DFT results

formula & space group & method & volume [Å³/atom] \\
\hline
TaOs$_{3}$ & Pm$\bar{3}$m, no. 221 & r²SCAN & 14.9 \\
LaY35Mo6O72 & P1 & r²SCAN & 13.5 \\
Nb$_{3}$Be$_{2}$B$_{2}$ & Immm, no. 71 & r²SCAN & 11.4 \\
ScTi$_{3}$N$_{4}$ & Cmmm, no. 65 & r²SCAN & 9.9 \\